DFT results

BaRu2O6 (P-31m); MGGAC; average DOS within approximately ±0.4 eV of the Fermi level 0.577 states/eV per atom